DFT results

r2SCAN+U+rVV10 run on Mo₂O₆Sn (P2₁/c, no. 14) finished: largest atomic moment = 1.17 μB, magnetisation = 0.00 T, lead of parallel spins over the best other order = -3 meV per magnetic atom
r²SCAN run on Mg₃O₂ (Immm, no. 71) finished: volume = 12 Å³/atom
r²SCAN run on SrMgMo2N4 (P-3m1) finished: energy of formation = -0.9 eV/atom
r2SCAN+rVV10 run on MoTcBr7 (P-1) finished: computed band gap = 1.1 eV
r²SCAN run on BCo₇ (Im3̄m, no. 229) finished: net moment = 1.6 μB/atom
HSE run on CoO (Cccm, no. 66) finished: largest atomic moment = 2.54 μB, magnetisation = 0.00 T, lead of parallel spins over the best other order = -24 meV per magnetic atom; vs measured: CoO (NaCl type, Fm-3m): ordered moment 3.8 μB (for Co, extrapolated to 0 K)
r2SCAN+rVV10 run on Cu5AgP2 (P31m) finished: energy of formation = 0.0 eV/atom
r2SCAN+U run on O₂₄Ti₁₅Y (R3̄, no. 148) finished: shear modulus = 69 GPa, Young's modulus = 184 GPa